1. Ni2Al3 (P-3m1), randomly placed interstitial O atoms, 12.0 per 100 lattice sites, begun near sites of Ni, with those atoms pushed between the sites instead: PBEsol (remark: not fully relaxed) root-mean-square displacement of atoms from their ideal lattice positions 1.05 Å, largest principal lattice strain in any cell vs. the perfect crystal at the same volume (±2 points) 1.2 %, average number of Al neighbors per interstitial atom 3.6, average number of Ni neighbors per interstitial atom 0.1
2. titanium disilicide (TiSi2) (Fddd), rhenium atoms randomly occupying titanium lattice sites, 36% of Ti sites, equivalent to 11.9 per 100 total lattice sites: PBEsol root-mean-square displacement of atoms from their ideal lattice positions 0.04 Å, largest principal lattice strain in any cell vs. the perfect crystal at the same volume (±2 points) 1.8 %
3. platinum dialuminide (PtAl2) (Fm-3m), platinum atoms randomly occupying aluminum lattice sites, 9% of Al sites, equivalent to 5.8 per 100 total lattice sites: PBEsol root-mean-square displacement of atoms from their ideal lattice positions 0.11 Å, largest principal lattice strain in any cell vs. the perfect crystal at the same volume (±2 points) 0.7 %
4. Ta (Im-3m), randomly placed W atoms on Ta sites, 6.0 per 100 lattice sites: PBEsol root-mean-square displacement of atoms from their ideal lattice positions 0.03 Å, largest principal lattice strain in any cell vs. the perfect crystal at the same volume (±2 points) 0.3 %
5. copper dialuminide (CuAl2) (I4/mcm), argon atoms randomly occupying aluminum lattice sites, 9% of Al sites, equivalent to 6.2 per 100 total lattice sites: PBEsol (remark: the lattice partly rebuilt itself on relaxing; a cell changed shape, which a film might not allow; not fully relaxed) root-mean-square displacement of atoms from their ideal lattice positions 0.47 Å, largest principal lattice strain in any cell vs. the perfect crystal at the same volume (±2 points) 3.1 %
6. elemental rhodium (Rh) (Fm-3m), niobium atoms randomly occupying rhodium lattice sites, 12.0 defects per 100 lattice sites: PBEsol root-mean-square displacement of atoms from their ideal lattice positions 0.06 Å, largest principal lattice strain in any cell vs. the perfect crystal at the same volume (±2 points) 0.1 %
7. Al (Fm-3m), randomly placed Mg atoms on Al sites, 25.0 per 100 lattice sites: PBEsol root-mean-square displacement of atoms from their ideal lattice positions 0.07 Å, largest principal lattice strain in any cell vs. the perfect crystal at the same volume (±2 points) 0.7 %
8. W (Im-3m), randomly placed In atoms on W sites, 12.0 per 100 lattice sites: PBEsol root-mean-square displacement of atoms from their ideal lattice positions 0.08 Å, largest principal lattice strain in any cell vs. the perfect crystal at the same volume (±2 points) 0.1 %
9. Zr4Al3 (P6/mmm), zirconium atoms randomly occupying aluminum lattice sites, 14% of Al sites, equivalent to 6.2 per 100 total lattice sites: PBEsol root-mean-square displacement of atoms from their ideal lattice positions 0.06 Å, largest principal lattice strain in any cell vs. the perfect crystal at the same volume (±2 points) 0.9 %
10. scandium trialuminide (Al3Sc) (Pm-3m), magnesium atoms randomly occupying aluminum lattice sites, 8% of Al sites, equivalent to 5.8 per 100 total lattice sites: PBEsol root-mean-square displacement of atoms from their ideal lattice positions 0.03 Å, largest principal lattice strain in any cell vs. the perfect crystal at the same volume (±2 points) 0.1 %